We ran optB88-vdW//rev-vdW-DF2 on the reaction cyclo[CCHCHCHCHCH]* → cyclo[CCCHCHCHCH]* + H* on Si-terminated hexagonal MoSi2(10-11) (remark: not checked against measurements) and found that its reaction energy (each species adsorbed separately) is -0.40 eV.
When Pca2₁ HfO2 with Al on 6.25% and Nb on 6.25% of the cation sites (stress-free, one quasi-random Hf28Al2Nb2O64 cell, uniform polarization reversal with the polar and spacer layers swapping roles) is calculated with DFT (LDA) (remark: the same calculation in r2SCAN+rVV10 missed its lab check; real films switch at far lower fields), the intrinsic coercive field from the path's steepest slope (forward) is 15.9 MV/cm and the intrinsic coercive field from the path's steepest slope (backward) is 14.2 MV/cm.
We ran rev-vdW-DF2//r2SCAN+rVV10 on the reaction [C2H3O2]* + Mo(MeCp)(CO)2(NO) → [C2H3O2]Mo(MeCp)(CO)(NO)* + CO (Mo(MeCp)(CO)2(NO) = dicarbonyl(methylcyclopentadienyl)(nitrosyl)molybdenum) at a full inhibitor layer of acetic acid (bound by AcOH + NH2* → C2H3O2* + NH3; 4.3 per nm²) on amorphous Si3N4 with 4.3 NH2 and 4.3 NH per nm² (1.16 nm² cell) (remark: not checked against measurements; its edge-sharing tetrahedra may be unusually reactive; one patch of a glass that a learned potential made; the slab has a lower form) and found that its reaction energy (from the separated reactants to the adsorbed products) is 0.81 eV and its reaction energy (from the separated reactants to the separated products) is 0.92 eV.
When a Zn atom (bonded to 4 O; 2.38 Å from the defect) at interstitial H (charge -1; as H on metal; nearest metals In at 1.8 Å, In at 2.2 Å, Zn at 2.4 Å, In at 2.5 Å and In at 3.1 Å) in In-Ga-Zn oxide (amorphous, 4:2:3 metal atomic ratio) is calculated with DFT-r2SCAN (remark: not checked against measurements; a learned potential made the glass; usually not the lowest form at this charge; without the cell's charged background, about 0.2 eV higher per unit of positive charge; with the core hole its sign may differ), the initial-state Zn 1s binding-energy shift (relative to its element's mean in the defect-free film) is 0.16 eV and the initial-state Zn 1s binding-energy shift (relative to the same atom without the defect) is -0.16 eV.
We ran PBEsol ΔSCF on r2SCAN+rVV10 geometries on a surface Ru atom (bonded to 9 Ru, and to O of the adsorbate; level with the adsorbate-free surface's top heavy atom; one of 2 alike) beside intact adsorbed MeSO3H on clean Ru(0001) (coverage 0.99 per nm²) (remark: its lab check passed, but had no case like this; at best metastable, as a reacted form is lower) and found that its core-level Ru 3d5/2 binding energy (from the Fermi level, calibrated to one measured line) is 279.79 eV and its core-level Ru 3d5/2 binding-energy shift (relative to the substrate's own line) is -0.20 eV.
When a two-atom system of uncharged Kr and Tc in free space (lowest electronic state found, classical scattering by the repulsive part of the potential, by centre-of-mass energy) is calculated with scalar-relativistic PBE0 (remark: not checked against measurements), the momentum-transfer cross section (at 100 eV) is 4.78 Å², the momentum-transfer cross section (at 300 eV) is 3.02 Å², the momentum-transfer cross section (at 1000 eV) is 1.63 Å² and the momentum-transfer cross section (at 3000 eV) is 0.849 Å².
When the gas-phase reaction InH2(OMe) → InH(OMe) + H is calculated with CCSD(T)//PBE0-D3(BJ) (remark: not checked against measurements), the bond dissociation enthalpy at 298 K is 294.2 kJ/mol.
We ran DFT-r2SCAN on an O atom (bonded to 2 In and 1 Ga; 2.60 Å from the defect) at an O vacancy holding one H (charge -1; as H on metal; the missing O was bonded to 1 In, 2 Ga and 1 Zn; nearest metals Ga at 1.6 Å, In at 1.8 Å, Ga at 2.1 Å, Zn at 2.6 Å and Zn at 3.6 Å) in In-Ga-Zn oxide (amorphous, 1:2:1 metal atomic ratio) (remark: such values missed their lab check; a learned potential made the glass; metals trap two of the electrons, and in HSE06 such forms are almost never as stable as charge +1) and found that its quadrupole coupling C_Q of ¹⁷O is 5.25 MHz and its field-gradient asymmetry η is 0.31.
We ran transition-state theory on RPBE with r2SCAN+rVV10's prefactor on a single Co adatom on Cu(100) with Sn in a quarter of its top layer (remark: not checked against measurements; the adatom is metastable, as it's lower once it enters or rearranges the surface; the added element's arrangement is assumed) and found that its rate per path of hopping in the easiest direction (25 °C) is 6800 s⁻¹, its rate per path of hopping in the easiest direction (100 °C) is 410000 s⁻¹, its rate per path of hopping in the easiest direction (250 °C) is 4.3e+07 s⁻¹ and its rate per path of hopping in the easiest direction (400 °C) is 5.8e+08 s⁻¹.
We ran rev-vdW-DF2//r2SCAN+rVV10 on B2H6 adsorbed on bare bixbyite Y2O3(111) (coverage 0.52 per nm², reacted: split into BH4 (on Y) and BH2 (on O), 2 B-H bonds opened) (remark: not checked against measurements; other products may be lower) and found that its reactive adsorption energy from the gas (negative if exothermic) is -2.56 eV.
When a slab of Pca2_1 Hf0.5Zr0.5O2(111) in contact on both sides with the (111) surface of short-circuited platinum electrodes (6 cation planes thick, ordered alloy, fcc Pt strained to fit the film, abrupt single-domain model, polarization counted from cubic fluorite) is calculated with TASK on r2SCAN+rVV10 geometries (remark: the same calculation in r2SCAN+rVV10 missed its lab check; an electrode reconstructed; includes any change in the interface's bonding), the change in the electron barrier on polarization switching (pointing away from the electrode minus toward it) is 0.01 eV.
We ran RPBE//r2SCAN+rVV10 on the reaction HF(g) → HF(surface, split or whole) on otherwise bare amorphous InGaZnO4 slab carrying 0.9 adsorbed HF per nm² (1.16 nm² cell) (remark: not checked against measurements; one patch of a glass that a learned potential made) and found that its mean reaction energy (from zero up to this coverage) is -0.96 eV.
When the transition state of the gas-phase insertion MoH2Cp2 + SiH2 → MoH(SiH3)Cp2 (singlet path) is calculated with ωB97X-D3(BJ), the magnitude of the imaginary frequency is 720 cm-1 and the total Hirshfeld charge on the first reactant's atoms is 0.35 e.
We ran transition-state theory on optB88-vdW//r2SCAN+rVV10 on the reaction O-H* + MoCl5 → O-MoCl4* + HCl at a full inhibitor layer of 3-hexyne (bound by hexyne + H* → C6H11*; 2.7 per nm²), less one molecule per cell, on OH-terminated a-MoO3 (4.1 OH/nm²) as a model for molybdenum native oxide (1.46 nm² cell, gas at 10 Pa) (remark: not checked against measurements; from a constrained structure, not a true saddle; one patch of a glass that a learned potential made; the constraint may raise the top; the products lie above the transition state; with estimated vibrations) and found that its Arrhenius activation energy of the reaction from the adsorbed state (400 °C) is 0.50 eV, its log10 of the rate constant of the reaction from the adsorbed state in s⁻¹ (400 °C) is 11.0 and its log10 of the reaction probability per collision (400 °C) is -0.8.
We ran DFT-PBEsol on (Ga, V) co-doped rutile TiO2 with 1 Ga and 1 V on Ti sites in 8 formula units (lowest arrangement found, stress-free, space group P1, the ideal rutile cell's axes a ≤ b, single domain at 0 K and fixed strain) (remark: the same calculation in r2SCAN+rVV10 missed its lab check; the cell is polar, so this may be a frozen ferroelectric's response; undoped rutile TiO2 comes out much too soft) and found that its mean static permittivity is 65.4, its static permittivity along a is 57.8, its static permittivity along b is 64.0 and its static permittivity along c is 74.6.
When the reaction Mo(Cp)* → Mo* + (Cp)* on Mo(111) is calculated with rev-vdW-DF2 (remark: this method missed its lab check; DFT didn't follow the whole path), the activation barrier from the adsorbed reactant is 1.16 eV.
When the (V_O–V_O) defect complex in β-gallium sesquioxide (space group C2/m) (in its lowest form at each charge) is calculated with DFT-HSE06 (remark: not checked against measurements), the lowest principal value of the elastic dipole (positive if it expands the crystal) (charge 0) is -19.9 eV, the middle principal value of the elastic dipole (positive if it expands the crystal) (charge 0) is -2.3 eV and the highest principal value of the elastic dipole (positive if it expands the crystal) (charge 0) is 2.1 eV.
We ran a collision-limit estimate on CCSD(T)//PBE0-D3(BJ) on the gas-phase reaction InPhCl2 → InCl2 + Ph (remark: not checked against measurements) and found that its log10 of an upper bound on the high-pressure rate constant in s⁻¹ (200 °C) is -14.3, its log10 of an upper bound on the high-pressure rate constant in s⁻¹ (300 °C) is -8.4 and its log10 of an upper bound on the high-pressure rate constant in s⁻¹ (400 °C) is -4.2.
We ran RPBE ΔSCF on r2SCAN+rVV10 geometries on a Cl atom (bonded to Al of the surface) of the adsorbed product of the step MoCl5 → MoCl4* + Cl* on bare Al(111) (coverage 0.91 per nm²) (remark: not checked against measurements; the product may have lower forms) and found that its core-level Cl 2p3/2 binding-energy shift (relative to Cl bonded to H in gaseous HCl, after adding the adsorbate-free surface's work function) is -5.39 eV.
We ran r2SCAN ΔSCF on r2SCAN+rVV10 geometries on an O atom (in C2H4O2; bonded to H and C; accepting an H bond from O) of reacted acetic acid (inserted into a surface Ge-Si bond) on Si0.5Ge0.5(100) with OH and H coadsorbed at the Si and Ge sites, respectively, of every dimer, on alternate sides of the row (coverage 0.82 per nm²) (remark: one random arrangement of the alloy; other products may be lower) and found that its core-level O 1s binding energy (from the vacuum level of the adsorbate-free surface, calibrated to one measured line) is 537.59 eV.
We ran rev-vdW-DF2 on the band of the O-H stretch of OH bonded to Si (2 modes per cell) at the reacting site before the step O-H* + Si2Cl6 → O-Si(SiCl3)Cl2* + HCl (SiCl3 = trichlorosilyl) on amorphous SiO2 surface model (OH coverage = 4.1 nm⁻²) (1.5 nm² cell) (remark: not checked against measurements; one small patch, and a learned potential made the glass) and found that its infrared intensity (per cell, field normal to the surface) is 61 km/mol.
When the gas-phase reaction HfCp2Cl2 + NH3 → HfCpCl2(NH2) + CpH is calculated with PBE0-D3(BJ) (remark: not checked against measurements), the reaction enthalpy at 298 K is 66.9 kJ/mol and the reaction entropy at 298 K and 1 bar is 42 J/(mol K).
We ran PBEsol (partly with r2SCAN force constants) + T-matrix and Boltzmann transport on Au on C's site in 4H-SiC (space group P63mc) (4H polytype, hexagonal (h) C site, charge +3, no free-carrier scattering, 1e20 defects/cm³, averaged over directions) (remark: the same calculation in r2SCAN missed its lab check on dopants that give free carriers; the defect's scattering is probably a little low; from a small supercell, whose images affect the defect strongly) and found that its lattice thermal conductivity at 300 K (free paths limited by boundaries to 20 nm) is 23.8 W/(m K), its lattice thermal conductivity at 300 K (free paths limited by boundaries to 100 nm) is 50.5 W/(m K) and its lattice thermal conductivity at 300 K (free paths limited by boundaries to 1000 nm) is 84.4 W/(m K).
We ran ωB97M-V//ωB97X-D3(BJ) on gaseous Bi(OMe)3 (name: trimethoxobismuth) and found that its O 2p share of the orbital emptied by vertical ionization is 76 %, its H 1s share of the orbital emptied by vertical ionization is 13 %, its C 2p share of the orbital emptied by vertical ionization is 5 % and its root-mean-square radius of the orbital emptied by vertical ionization is 1.8 Å.